DFT results

- MgCoO(PO4) (P-1, triclinic): r²SCAN+U EFG tensor eigenvalue V_zz for Mg -1.83 ×10²¹ V/m², asymmetry parameter of the electric field gradient at Mg 0.74, absolute value of eQV_zz/h at the magnesium nucleus 8.79 MHz, highest Mg NQR frequency 2.43 MHz, EFG tensor eigenvalue V_zz for P -1.13 ×10²¹ V/m², asymmetry parameter of the electric field gradient at P 0.73
- Nb3MnRu4 (Pmmm, orthorhombic): DFT (r2SCAN) EFG tensor eigenvalue V_zz for Mn -0.84 ×10²¹ V/m², asymmetry parameter of the electric field gradient at Mn 0.26, absolute value of eQV_zz/h at the manganese nucleus 6.73 MHz, highest Mn NQR frequency 1.99 MHz
- Y8CSe4S3 (R-3m, rhombohedral): DFT (r2SCAN) EFG tensor eigenvalue V_zz for C 0.01 ×10²¹ V/m², EFG tensor eigenvalue V_zz for S -0.68 ×10²¹ V/m², asymmetry parameter of the electric field gradient at S 0.32, absolute value of eQV_zz/h at the sulfur nucleus 1.15 MHz, highest S NQR frequency 0.583 MHz
- Na2CaEuF8 (I-4m2): DFT (r2SCAN) EFG tensor eigenvalue V_zz for Ca 0.95 ×10²¹ V/m², asymmetry parameter of the electric field gradient at Ca 0.12, absolute value of eQV_zz/h at the calcium nucleus 0.940 MHz, highest Ca NQR frequency 0.201 MHz, EFG tensor eigenvalue V_zz for F 7.73 ×10²¹ V/m², asymmetry parameter of the electric field gradient at F 0.14
- Ca4PdAu3 (I4/mmm, tetragonal): DFT (r2SCAN) EFG tensor eigenvalue V_zz for Ca -0.31 ×10²¹ V/m², asymmetry parameter of the electric field gradient at Ca 0.96, absolute value of eQV_zz/h at the calcium nucleus 0.307 MHz, highest Ca NQR frequency 0.059 MHz, EFG tensor eigenvalue V_zz for Pd -1.12 ×10²¹ V/m², asymmetry parameter of the electric field gradient at Pd 0.00
- InSbTe2 (R3m, rhombohedral): r²SCAN+rVV10 EFG tensor eigenvalue V_zz for In -3.00 ×10²¹ V/m², asymmetry parameter of the electric field gradient at In 0.00, absolute value of eQV_zz/h at the indium nucleus 56.0 MHz, highest In NQR frequency 9.33 MHz, EFG tensor eigenvalue V_zz for Sb 0.42 ×10²¹ V/m², asymmetry parameter of the electric field gradient at Sb 0.00
- Cs2KInSb2 (Ibam, orthorhombic): r²SCAN+rVV10 EFG tensor eigenvalue V_zz for Cs -6.95 ×10²¹ V/m², asymmetry parameter of the electric field gradient at Cs 0.37, absolute value of eQV_zz/h at the cesium nucleus 0.576 MHz, highest Cs NQR frequency 0.122 MHz, EFG tensor eigenvalue V_zz for K 2.25 ×10²¹ V/m², asymmetry parameter of the electric field gradient at K 0.80
- Ti3IrGa2 (P4/mmm): DFT (r2SCAN) EFG tensor eigenvalue V_zz for Ga -0.24 ×10²¹ V/m², asymmetry parameter of the electric field gradient at Ga 0.00, absolute value of eQV_zz/h at the gallium nucleus 0.999 MHz, highest Ga NQR frequency 0.500 MHz
- LaPd2Al10 (Fmmm, orthorhombic): DFT (r2SCAN) EFG tensor eigenvalue V_zz for La -4.29 ×10²¹ V/m², asymmetry parameter of the electric field gradient at La 0.24, absolute value of eQV_zz/h at the lanthanum nucleus 21.4 MHz, highest La NQR frequency 4.55 MHz, EFG tensor eigenvalue V_zz for Pd -7.17 ×10²¹ V/m², asymmetry parameter of the electric field gradient at Pd 0.10
- Ca5BiP2 (I4/mcm, tetragonal): r²SCAN+rVV10 EFG tensor eigenvalue V_zz for Bi -8.64 ×10²¹ V/m², asymmetry parameter of the electric field gradient at Bi 0.00, absolute value of eQV_zz/h at the bismuth nucleus 88.2 MHz, highest Bi NQR frequency 14.7 MHz, EFG tensor eigenvalue V_zz for P -1.79 ×10²¹ V/m², asymmetry parameter of the electric field gradient at P 0.11
- La8SbAs3Te4 (R-3m): r²SCAN+rVV10 EFG tensor eigenvalue V_zz for Sb 1.65 ×10²¹ V/m², asymmetry parameter of the electric field gradient at Sb 0.00, absolute value of eQV_zz/h at the antimony nucleus 21.7 MHz, highest Sb NQR frequency 6.51 MHz, EFG tensor eigenvalue V_zz for As 0.94 ×10²¹ V/m², asymmetry parameter of the electric field gradient at As 0.17
- Pd8ZnSe2 (Cm, monoclinic): DFT (r2SCAN) EFG tensor eigenvalue V_zz for Zn 4.16 ×10²¹ V/m², asymmetry parameter of the electric field gradient at Zn 0.31, absolute value of eQV_zz/h at the zinc nucleus 12.3 MHz, highest Zn NQR frequency 3.62 MHz, EFG tensor eigenvalue V_zz for Se 3.04 ×10²¹ V/m², asymmetry parameter of the electric field gradient at Se 0.77
- KPbMnCl6 (C2/c): r²SCAN+U+rVV10 EFG tensor eigenvalue V_zz for K -1.16 ×10²¹ V/m², asymmetry parameter of the electric field gradient at K 0.56, absolute value of eQV_zz/h at the potassium nucleus 1.69 MHz, highest K NQR frequency 0.887 MHz, EFG tensor eigenvalue V_zz for Pb 17.4 ×10²¹ V/m², asymmetry parameter of the electric field gradient at Pb 0.25
- Y3CuAu2Cd2In (Amm2, orthorhombic): DFT (r2SCAN) EFG tensor eigenvalue V_zz for In -5.78 ×10²¹ V/m², asymmetry parameter of the electric field gradient at In 0.06, absolute value of eQV_zz/h at the indium nucleus 108 MHz, highest In NQR frequency 18.0 MHz
- YMgAg (P-62m, hexagonal): DFT (r2SCAN) EFG tensor eigenvalue V_zz for Y 2.49 ×10²¹ V/m², asymmetry parameter of the electric field gradient at Y 0.43, EFG tensor eigenvalue V_zz for Mg 0.16 ×10²¹ V/m², asymmetry parameter of the electric field gradient at Mg 0.89, absolute value of eQV_zz/h at the magnesium nucleus 0.758 MHz, highest Mg NQR frequency 0.204 MHz
- Ta5Ru6Pd (Immm, orthorhombic): DFT (r2SCAN) EFG tensor eigenvalue V_zz for Pd 2.91 ×10²¹ V/m², asymmetry parameter of the electric field gradient at Pd 0.44, absolute value of eQV_zz/h at the palladium nucleus 46.5 MHz, highest Pd NQR frequency 13.5 MHz